Computed values

HSE06 on r²SCAN+rVV10 geometries gives an (100)-oriented 180° domain boundary in polar orthorhombic Hf0.5Zr0.5O2, space group Pca2_1 (with the tetragonal pattern reversed and the polar layers in register, cations ordered in planes that alternate along c) (remark: not checked against measurements) a calculated band gap (of a single domain, on the supercell's k-mesh) of 5.62 eV, a calculated band gap (with the walls, on the supercell's k-mesh) of 5.46 eV, a valence band edge relative to a single domain's of 0.17 eV and a conduction band edge relative to a single domain's of 0.01 eV. ωB97M-V//ωB97X-D3(BJ) predicts that gaseous Al(O)H (name: hydridooxoaluminium) has a change in the cation's energy on relaxing from the neutral's geometry of -0.23 eV. BEEF-vdW on rescaled rev-vdW-DF2 geometries predicts that substitutional Si at a lattice site 4.0 Å below the stepped Mo(321) surface (remark: the same calculation in rev-vdW-DF2 missed its lab check on pure metals) has a substitution energy (Si taken from solid Si, Mo returned to solid Mo) of -0.38 eV. CCSD(T)//ωB97X-D3(BJ) gives the gas-phase electron-impact dissociative ionization InH3(OH2) + e⁻ → H2O⁺ + InH3 + 2e⁻ (remark: not checked against measurements) a thermochemical threshold energy at 0 K of 12.97 eV. rev-vdW-DF2 gives the NH adsorbate on the Al/Rh-terminated RhAl(110) facet (remark: this method missed its lab check) a formation energy (against NH3(g) and H2(g)) of -0.24 eV. PBEsol ΔSCF on r²SCAN+rVV10 geometries predicts that a C atom (in CH3; bonded to 3 H, and to 2 Ir of the surface; one of 2 alike) of reacted SiMe3(NHSiMe3) (split into C4H13NSi2 (on Ir) and 2 × CH3 (on Ir)) on Ir(111) (clean surface) (coverage 0.98 per nm²) (remark: its lab check passed, but had no case like this; other products may be lower) has a core-level C 1s binding energy (from the Fermi level, calibrated to one measured line) of 284.55 eV. RPBE//rev-vdW-DF2 predicts that AlClI2 adsorbed on Al-terminated γ-TiAl(110) (remark: the same calculation in rev-vdW-DF2 missed its lab check) has an adsorption energy (negative if bound) of -1.30 eV and a formation energy (against Al(s), HCl(g), HI(g) and H2(g)) of -4.04 eV. DFT-r2SCAN gives carbon at the coincidence-lattice interface of copper (111) with the nitrogen-terminated (0001) face of WC-type TaN (most stable site, one solute atom per 0.66 nm², matched at 4:3 surface cells, rotated by 30°, TaN strained by -0.6% and -0.6%) (remark: an idealized interface, with no sites tried inside the TaN) a shortest C-N distance from the solute of 1.29 Å, a Bader charge of the C solute of 0.24 e and a Voronoi volume of the C solute of 9.3 Å³. CCSD(T)//ωB97X-D3(BJ) gives the gas-phase EI fragmentation SOCl + e⁻ → [SCl]⁺ + O + 2e⁻ (remark: not checked against measurements) a thermochemical threshold energy at 0 K of 14.29 eV. r²SCAN on r²SCAN+rVV10 geometries predicts that the reaction Si-O + H2O → Si-OH + H-O of one molecule with one Si-O bond in non-crystalline Zn2SiO4 (at one 1.62 Å bond picked for a low transition state, with the attacked Si bonded to 4 O, and the leaving O to 1 Si and 2 Zn at angles of 95° and 142° to the bond) (remark: the same calculation in r2SCAN+rVV10 missed its lab check on reaction energies; a learned potential made the glass; other bonds change too; the search is unsure in glasses with a metal; the attacked bond doesn't fully break; includes a lasting rearrangement of the glass) has a reaction energy (from the free gas and the empty glass, negative if favourable) of -0.24 eV. transition-state theory with Eckart tunneling on CCSD(T)//ωB97X-D3(BJ) predicts that the protonolysis reaction ZrCl4(g) + N2H4(g) → Zr(NH2NH)Cl3(g) + HCl(g) (remark: the same calculation in ωB97M-V missed its lab check on rates; its basis overbinds saddles with such heavy atoms, so the barrier is probably too low) has a log10 of the rate constant in cm³ molecule⁻¹ s⁻¹ (100 °C, high-pressure limit) of -15.4, a log10 of the rate constant in cm³ molecule⁻¹ s⁻¹ (200 °C, high-pressure limit) of -14.9, a log10 of the rate constant in cm³ molecule⁻¹ s⁻¹ (300 °C, high-pressure limit) of -14.6 and a log10 of the rate constant in cm³ molecule⁻¹ s⁻¹ (400 °C, high-pressure limit) of -14.3. HSE06 on r²SCAN geometries gives an O atom (bonded to 1 In, 1 Ga and 1 Zn; 3.01 Å from the defect) at interstitial H (charge -1; as H on metal; nearest metals Ga at 1.7 Å, Zn at 1.7 Å, Zn at 2.8 Å, Ga at 3.1 Å and Zn at 3.2 Å) in amorphous InGaZnO4 (a-InGaZnO4) (remark: such values missed their lab check; a learned potential made the glass; usually not the lowest form at this charge) a quadrupole coupling C_Q of ¹⁷O of 5.17 MHz.